Computed values

Within DFT (PBEsol), tetragonal Fe8Ag (I4/mmm, no. 139) (-2.4% biaxial strain in the (001) plane) is found to have an a of 8.362 angstrom, a cell length c of 3.001 angstrom, a mass per unit volume of 8.779 g/cm3, an average nearest-neighbor distance of 2.403 angstrom, a shortest center-to-vertex distance in the Fe coordination polyhedron of 2.316 angstrom and a distance from iron to the furthest atom in its first coordination sphere of 3.001 angstrom. Within EAM (force field), ZrPt5Ag2 (I4/mmm) (on the lattice of ZrPt5Cu2) is found to have a compression modulus of 283 GPa. monoclinic Ag9Cu3Sn4 (Pm, no. 6) (-4.5% biaxial strain in the (010) plane) was studied in DFT (r2SCAN) (remark: doubtful), where its E_strained − E_unstrained equals 33.52 meV/atom. rhombohedral La2MoWN6 (R3, no. 146) was studied in hybrid DFT (HSE06), where its theoretical energy gap equals 2.0 eV. tetragonal LiSr2AuO4 (P4/mmm, no. 123) (+1% biaxial strain in the (001) plane) was studied in DFT (r2SCAN), where its conduction-band effective mass equals 1.05 m0. Within rVV10, cubic Xe (xenon) (Fm-3m, no. 225) is found to have a volume per atom of 55 Å^3/atom. tetragonal WRu2Ga (P4/mmm, no. 123) was studied in vdW-DF-cx, where its average DOS within approximately ±0.2 eV of the Fermi level equals 0.638 states/eV per atom and its mean carrier speed at the Fermi energy equals 4.705 10⁵ m/s. Within DFT (PBEsol), cubic TiTaNbCo (F-43m, no. 216) (on the lattice of TiTaMoCo) is found to have a net magnetization of 0.0 μB per atom. V2Sn3S6Se4 (P3m1) was studied in TM, where its net magnetization equals 0.1 μB per atom. Within DFT (r2SCAN), 15R-zinc(II) sulfide (+0.75% shear strain between [1-100] and [11-20]) is found to have a reciprocal of the direction-averaged inverse hole effective mass of 0.443 m0, an E_strained − E_unstrained of 0.107 meV/atom and a stress in shear of 0.250 GPa. Experiment gives unstrained ZnS (phase not stated) a hole mass of 0.58 m_e (300 K, zincblende and wurtzite not distinguished). tetragonal Pt7AlGe2 (I4/mmm, no. 139) was studied in PET-OMat-S (machine-learned potential), where its volume per atom equals 16 Å^3/atom. Within DFT (PBEsol), tetragonal Ta3Nb4 (I4/mmm, no. 139) is found to have a volume per atom of 18 Å^3/atom. tetragonal KFeP (P4/nmm, no. 129) (at 1.5 GPa) was studied in DFT (PBEsol), where its average DOS within approximately ±0.2 eV of the Fermi level equals 0.533 states/eV per atom. AlPd6Te (P4/mmm) was studied in PET-OMat-S (machine-learned potential), where its lowest zone-center optical phonon frequency (negative if imaginary) equals 23.36 cm⁻¹. orthorhombic Rb4KI5 (Immm, no. 71) was studied in DFT (PBEsol), where its isotropic aggregate VS equals 1.234 km s⁻¹ and its θD from elastic constants equals 113.1 K. rhombohedral AuCuBr6 (R-3, no. 148) was studied in PET-OMAD-S (machine-learned potential), where its volume per atom equals 26 Å^3/atom. trigonal Ti3TaTl2C2 (P3m1, no. 156) (at 4.5 GPa) was studied in hybrid DFT (HSE06), where its average DOS within approximately ±0.2 eV of the Fermi level equals 0.246 states/eV per atom. Within DFT (LDA), trigonal Nb4MoSi3C8 (P3m1, no. 156) (+1.6% biaxial strain in the (0001) plane) (remark: doubtful: the average over energy may be far from the value at the Fermi level itself, and can even change the other way) is found to have an average DOS within approximately ±0.4 eV of the Fermi level of 0.475 states/eV per atom. Within hybrid DFT (HSE06), Nb9AsO25 (P4/n) (-3% uniaxial strain along [110]) is found to have a theoretical min. direct gap of 3.892 eV, a reciprocal of the direction-averaged inverse hole effective mass of 3.770 m0, an E_strained − E_unstrained of 8.787 meV/atom and a uniaxial stress σ (positive in tension) of -6.941 GPa. orthorhombic YNi2B2 (Fddd, no. 70) was studied in DFT (PBEsol) (remark: without LO-TO splitting), where its highest phonon wavenumber at q = 0 (without LO–TO splitting) equals 721 cm⁻¹. Within HSE06+D3, rhombohedral Sb2Sc2Se3Te3 (R3m, no. 160) (-0.5% biaxial strain in the (0001) plane) is found to have an a of 4.019 angstrom, a cell length c of 58.84 angstrom, a mass per unit volume of 5.768 g/cm3, an average nearest-neighbor distance of 2.821 angstrom, a shortest center-to-vertex distance in the Se coordination polyhedron of 2.667 angstrom and a distance from selenium to the furthest atom in its first coordination sphere of 3.085 angstrom. Within PET-OMat-S (machine-learned potential), Zn3Hg2S4Se (I-4m2) is found to have a compression modulus of 58 GPa. Ruddlesden-Popper Sr2HfO4 was studied in BLYP, where its volume per atom equals 16 Å^3/atom. Zn2Hg3Te5 (I-4m2) was studied in DFT (PBEsol), where its compression modulus equals 45 GPa.